{"compound": "Ta₂NiSe₆", "system": "two-dimensional crystal", "method": "HSE06", "mean density of states in a window of roughly ±0.4 eV centred on EF [states/eV per atom]": 0.137}
{"compound": "Ru₂MgGe₂", "space_group": "P4/mbm, tetragonal", "system": "neutral ruthenium-on-magnesium antisite defect, 30-atom simulation cell", "method": "PBEsol", "mean density of states in a window of roughly ±0.4 eV centred on EF [states/eV per atom]": 0.459}
{"compound": "AgPd₈ZnZr₂", "space_group": "Cm, monoclinic", "system": "small pair separation", "method": "r2SCAN", "mean density of states in a window of roughly ±0.4 eV centred on EF [states/eV per atom]": 0.242}
{"compound": "In₃Ti₄", "space_group": "P6₃/m, hexagonal", "method": "r²SCAN+D3(BJ)-ATM", "mean density of states in a window of roughly ±0.4 eV centred on EF [states/eV per atom]": 0.938}